Computed values

According to PBEsol, Zr3Co2Ga3 (P-62m) has an average volume per atom of 16.3 Å3/atom.